Computed values

orthorhombic CoZn [Pnma] / GGA-PBEsol / magnetic moment per atom: 0.6 μB per atom
tetragonal K3BAs2 [P4_2/mnm], (112) surface plane / r²SCAN / surface energy: 0.2 J m⁻²
cubic Fe3Rh4In [Im-3m] / r²SCAN / magnetic moment per atom: 1.7 μB per atom
monoclinic NbP2Se7 [C2/m] / r2SCAN+rVV10 / heat of formation: -0.4 eV atom⁻¹
tetragonal Cs9TaAs8I6 [P4], (210) surface plane / r2SCAN+rVV10 / surface energy: 0.2 J m⁻²
tetragonal TiRuO4 [I4_1md] / r2SCAN+U / maximum on-site magnetic moment: 1.14 Bohr magnetons / μ_0M_s: 0.00 T / min(E_non-FM) − EFM: -95 meV per magnetic atom
orthorhombic Ta4B3 [Cmcm] / r²SCAN / ρ_calc: 14.46 g cm⁻³ / formation energy ΔEcp relative to the most competing phases: 158 meV/atom / crystal binding energy relative to isolated atoms: 7.82 eV atom⁻¹ / N(EF): 0.30 per eV per atom
Cu6Tc5O16 [C2] / r2SCAN+U+rVV10 / elastic shear modulus: 28 GPa / E-modulus: 70 GPa
orthorhombic FeTa3N6 [Pnma] / r²SCAN / heat of formation: -0.9 eV atom⁻¹
tetragonal Cr5Nb2W2O18 [P4_2nm] / r2SCAN+U / magnetic moment per atom: 0.0 μB per atom
monoclinic CeMnFeB6 [C2/m] / r²SCAN / bulk modulus B: 205 GPa
orthorhombic Pd3Te2 [Cmcm] / r²SCAN / elastic shear modulus: 28 GPa / E-modulus: 77 GPa
Ce3HfO8 [Pm-3m] / the RPA on formation and cohesion (on r2SCAN's orbitals) / RPA-calculated E_form: -3.65 eV atom⁻¹
orthorhombic LaIn3O6 [P2_12_12_1] / r²SCAN / atomic volume: 14 Å3/atom
tetragonal Ba3FeTiN4 [P-42m] / r²SCAN / atomic volume: 23 Å3/atom
orthorhombic gallia [Fddd], (103) surface plane / r²SCAN / surface energy: 0.6 J m⁻²
cubic MgTi3N [Pm-3m] / r²SCAN / bulk modulus B: 149 GPa
rhombohedral MgNi2Bi [R3m] / r2SCAN+rVV10 / magnetic moment per atom: 0.0 μB per atom
tetragonal MgPdW2O8 [P4_2/mmc], (100) surface plane / r²SCAN / surface energy: 0.5 J m⁻²
tetragonal CsBC2O6 [I-42d] / HSE / computed bandgap energy: 7.3 eV
MnRu2O6 [P-31m] / r2SCAN+U, by a search for non-collinear orders / net magnetic moment (non-collinear calculation): 1.00 μB per formula unit
rutile-type ZrO2 [P42/mnm] / the RPA on two polymorphs (on r2SCAN's orbitals) / energy above the other polymorph in the random phase approximation: 64 meV/atom
monoclinic Mo2SiO6 [P2_1/c] / r²SCAN / heat of formation: -2.3 eV atom⁻¹
tetragonal MnCr2VTe6 [I4_1/amd] / r²SCAN / maximum on-site magnetic moment: 4.16 Bohr magnetons / μ_0M_s: 0.50 T / absolute DOS spin polarization at EF: 99 % / min(E_non-FM) − EFM: 48 meV per magnetic atom